DFT results

According to r2SCAN+D3(BJ), VHf₂S₆ [R3̄] (-1.5% biaxial strain in the (0001) plane) has a density of states within about 0.2 eV of the Fermi level of 0.460 states/eV per atom, a spin polarisation near the Fermi level of 96.63 % and a largest spin moment on one atom of 1.206 μB.

At the DFT (PBEsol) level, Au5Al2 [I4/mmm] (at 2.5 GPa) shows a volume of 16.1 Å³/atom.

According to HSE06 hybrid DFT, AlPb₄Ca₅ [P4/mmm] has a theoretical band gap of 0.00 eV.

At the PET-MAD-S 1.6 (machine-learned potential) level, CuRbGeF₆ [P312] shows a formation energy of -2.49 eV/atom.